Ga6Te2SeS3, ultrathin sheet by PBEsol (remark: doubtful: it includes the strain energy of another functional's geometry) -> mixing enthalpy ΔH_mix with respect to Ga3TeSe2 and Ga3TeS2 in the same 2D structure 0.951 meV atom⁻¹